First-principles data

[DFT (PBEsol)] interstitial N at the Σ5 (210)[001] symmetric tilt grain boundary in CsCl-type NiAl, 1.36 solute atoms per nm² (remark: not checked against measurements): segregation energy relative to the equivalent site in bulk NiAl (negative if bound), most stable site = -1.58 eV